Calculated properties

ωB97X-D3(BJ) predicts that the gas-phase abstraction CoH(PF3)4 + Cl → Co(PF3)4 + HCl has a Co-H distance (reacting bond in the first reactant) of 1.48 Å, a Co-H Mayer bond order (reacting bond in the first reactant) of 0.64 and a Hirshfeld charge on the Co in the first reactant of -0.29 e.